{"compound": "gaseous ZnF2", "method": "PBE0-D3(BJ)", "electric dipole moment [D]": 0.00, "E_HOMO [eV]": -10.58, "calculated HOMO-LUMO gap [eV]": 8.65, "E_ZPE [kJ/mol]": 10.4, "standard molar entropy at 298 K [J/(mol K)]": 252}
{"compound": "substitutional N at an inner S site in a freestanding TiS3 monolayer", "method": "rev-vdW-DF2", "remark": "a lower bound, as the guest's own compounds aren't counted; not checked against measurements", "formation energy in charge state 0, Ti-rich conditions, with N in equilibrium with N2 gas [eV]": 0.92, "formation energy in charge state 0, S-rich conditions, with N in equilibrium with N2 gas [eV]": 2.31}